DFT results

Formula  Symmetry  System  lab value  Theory  Remark  Result
Ba3P4  Fdd2  (010) surface, 18.3 Å film  -  PBE+D4  doubtful: it includes the strain energy of another functional's geometry  surface energy 0.6 J/m2
tantalum arsenide  I41md  (110) slab, 3.6 Å thick  -  r²SCAN  -  work function 4.3 eV
Zr2IrAuSn2  R3m  (11-20) slab, 6.8 Å thick  -  GGA-PBE  -  work function 4.2 eV
ordered Sn0.5Si0.5O2  P2  -  -  GGA-PBE  -  electron effective mass 0.53 m_e
trigonal antimony triiodide  -  -  band gap = 2.3 eV  r2SCAN+D3(BJ)  -  calculated band gap 2.3 eV
ordered Sc0.75Al0.25N  R-3m  (11-20) slab, 6.3 Å thick  -  SCAN  -  calculated band gap 1.5 eV
beryllium chloride  P-3m1  isolated sheet, 3-layer stack  -  rev-vdW-DF2  -  cleavage energy 0.3 J/m2
CuAu-I ordered InGaAs2  P-4m2  -  -  GGA-PBEsol  -  volume 25 Å³/atom